* trigonal Sr2Ga2Ta2O9 in P-3m1: r2SCAN heat of formation -2.79 eV per atom
* CsLi3TiS4 in P21/m: HSEsol heat of formation -1.50 eV per atom
* orthorhombic CuIn2Si2N5 in Pnma: r2SCAN V/N 12.5 Å3/atom
* Fe4Ir3Ga in R-3m: r2SCAN heat of formation -0.23 eV per atom
* triclinic Ag2HfIrO5 in P1: r2SCAN heat of formation -1.58 eV per atom
* monoclinic chromium(III) fluoride in P21/c: r²SCAN+U heat of formation -3.04 eV per atom [lab value: CrF3 (hexagonal, R-3c): formation enthalpy = -1159 kJ/mol (298 K)]
* rhombohedral HgBF4 in R-3m: rev-vdW-DF2 V/N 15.8 Å3/atom
* monoclinic NiCoS4 in P21/c: r2SCAN modulus of rigidity (G) 70 GPa, Young's modulus 171 GPa
* orthorhombic Ge2TeS6 in C2221: r²SCAN+rVV10 magnetic moment per atom 0.00 μB/atom
* cubic ordered LaSb0.75As0.25 in Pm-3m: r²SCAN+rVV10 modulus of rigidity (G) 36 GPa, Young's modulus 89 GPa
* low-temperature red lead: r²SCAN+rVV10 heat of formation -1.20 eV per atom [lab value: Pb3O4 (tetragonal, P42/mbc): formation enthalpy = -1.088 eV/atom (298 K)]
* Fe2Zn2C in P-3m1: r2SCAN bulk modulus B 155 GPa
* hexagonal CdGaBiSe in P-6m2: r²SCAN+D4 calculated E_gap 0.00 eV
* KSbO3-type Bi3Os3O11, (111) slab: r2SCAN surface energy γ 1.24 J/m^2
* Mn4Cu2AlGe in I4mm: r2SCAN heat of formation -0.13 eV per atom
* monoclinic HgBe3O4 in Cm: r²SCAN+rVV10 density 6.34 g cm⁻³, energy above the lowest-energy combination of other phases 54 meV/atom, atomization energy per atom 5.30 eV per atom